{"compound": "MgYAu2", "space_group": "P63/mmc", "method": "r2SCAN", "density [g/cm³]": 10.00, "mean distance to the nearest neighbour [Å]": 2.848, "lattice constant a [Å]": 4.636, "lattice constant c [Å]": 9.049, "mean distance from the Y site to its 8 nearest neighbours [Å]": 3.056}
{"compound": "hexagonal TaZrCGe", "space_group": "P-6m2, #187", "method": "PBEsol", "elastic constant C33 [GPa]": 273.7, "elastic constant C44 [GPa]": 147.2, "Poisson's ratio (Hill average)": 0.351, "longitudinal speed of sound in a polycrystal [km/s]": 5.245, "transverse speed of sound in a polycrystal [km/s]": 2.513, "elastic Debye temperature [K]": 341.8}
{"compound": "hexagonal Zr5TiO6", "space_group": "P-6, #174", "method": "r2SCAN", "formation energy [eV/atom]": -2.87}
{"compound": "hexagonal CsAcSe2", "space_group": "P6_3/mmc, #194", "system": "+1.6% equibiaxial strain in (11-20)", "method": "r2SCAN", "volume [Å³/atom]": 39.8}